With r2SCAN meta-GGA, we obtain for LiSrGaN2 (space group C2/m, no. 12) a magnetic moment of 0.00 Bohr magnetons per atom.
Calculations on AlHf3N2 (space group P6_3/mmc, no. 194) with r2SCAN meta-GGA yield a magnetic moment of 0.00 Bohr magnetons per atom.
Calculations on AgCdVO4 (space group Cmcm, no. 63) with r2SCAN meta-GGA yield a magnetic moment of 0.00 Bohr magnetons per atom.
Calculations on Sc5Ti3N8 (space group R-3m, no. 166) with r2SCAN meta-GGA yield a magnetic moment of 0.00 Bohr magnetons per atom.